{"formula": "PbNb2O6 (lead metaniobate)", "sg": "P-31c", "case": "(0001) surface", "xc": "r²SCAN", "γ_surf [J/m2]": 0.29}